{"formula": "Y4InGaN2", "sg": "P-6m2, no. 187", "xc": "LDA", "density of states within about 0.2 eV of the Fermi energy [states/eV per atom]": 0.604}
{"formula": "Co4Fe3Ni", "sg": "P-4m2, no. 115", "case": "at 6 GPa", "xc": "HSE06", "density of states within about 0.2 eV of the Fermi energy [states/eV per atom]": 0.344, "spin polarization near the Fermi level [%]": -45.79, "largest local spin magnetic moment μ_spin [μB]": 3.088}
{"formula": "Hg2ZnTe3", "sg": "P-3m1, no. 164", "xc": "r²SCAN", "density of states within about 0.2 eV of the Fermi energy [states/eV per atom]": 0.510}
{"formula": "CaLaPd2As2", "sg": "P-3m1", "case": "-2.25% biaxial strain in the (0001) plane", "xc": "SCAN", "density of states within about 0.2 eV of the Fermi energy [states/eV per atom]": 0.214}
{"formula": "ScMn2", "sg": "Fd-3m", "xc": "LDA", "remark": "doubtful", "density of states within about 0.2 eV of the Fermi energy [states/eV per atom]": 1.347, "largest local spin magnetic moment μ_spin [μB]": 0.000}
{"formula": "IrF4", "sg": "Fdd2", "case": "+1% biaxial strain in the (100) plane", "xc": "optPBE-vdW", "density of states within about 0.2 eV of the Fermi energy [states/eV per atom]": 0.686, "spin polarization near the Fermi level [%]": -93.93, "largest local spin magnetic moment μ_spin [μB]": 0.662}
{"formula": "Ge2Sn3C3", "sg": "Pm, no. 6", "xc": "PBEsol", "density of states within about 0.2 eV of the Fermi energy [states/eV per atom]": 0.077}
{"formula": "HfSnSe2Te2", "sg": "C2/m", "xc": "rev-vdW-DF2", "density of states within about 0.2 eV of the Fermi energy [states/eV per atom]": 0.446}
{"formula": "ScPtPd2", "sg": "P4/mmm, no. 123", "xc": "HSE06", "density of states within about 0.2 eV of the Fermi energy [states/eV per atom]": 0.411, "average v_F [10⁵ m/s]": 5.834, "shear modulus (VRH average) [GPa]": 74.47, "modulus of elasticity (Hill average) [GPa]": 195.2, "second-order elastic constant C11 [GPa]": 236.0, "second-order elastic constant C12 [GPa]": 152.8}
{"formula": "Co3Ni2Cu2", "sg": "C2/m, no. 12", "xc": "r²SCAN", "density of states within about 0.2 eV of the Fermi energy [states/eV per atom]": 0.856, "spin polarization near the Fermi level [%]": -66.96, "largest local spin magnetic moment μ_spin [μB]": 1.986}
{"formula": "Hf2SnS4Te2", "sg": "P3m1, no. 156", "case": "-0.8% equibiaxial strain in (0001)", "xc": "revTPSS", "density of states within about 0.2 eV of the Fermi energy [states/eV per atom]": 0.253}
{"formula": "MgZn5", "sg": "P-62m", "xc": "r²SCAN", "density of states within about 0.2 eV of the Fermi energy [states/eV per atom]": 0.278}